Pt2S2SeSnTe3, nanosheet, +2.4% uniaxial strain along a shortest lattice vector | r2SCAN+rVV10 | energy relative to the unstrained cell: 5.118 meV/atom | uniaxial stress, positive in tension: 1.667 N/m
CsRbSr2Cl6 (space group Amm2), +1% biaxial strain in the (001) plane, other dimensions held | DFT-r2SCAN | energy relative to the unstrained cell: 0.678 meV/atom | mean in-plane stress, positive in tension: 0.504 GPa
EuN2Sn (space group P3m1, trigonal), +1.6% biaxial strain in the (0001) plane, other dimensions held | MACE-MPA-0 (machine-learned potential) | energy relative to the unstrained cell: 3.855 meV/atom | mean in-plane stress, positive in tension: 2.029 GPa
4H-silicon carbide (space group P63mc, hexagonal), +1% biaxial strain in the (11-20) plane | DFT-PBEsol | energy relative to the unstrained cell: 3.453 meV/atom | mean in-plane stress, positive in tension: 5.351 GPa